First-principles data

pyrite-type ruthenium disulfide (at 3 GPa) was studied in TASK, where its calculated electronic band gap equals 0.98 eV. In experiments on RuS2 (Pa-3) at ambient pressure, the band gap is 1.4 eV.
Within r2SCAN+SOC, Pt2Mg2Ca (I4/mmm) is found to have a calculated electronic band gap of 0.00 eV.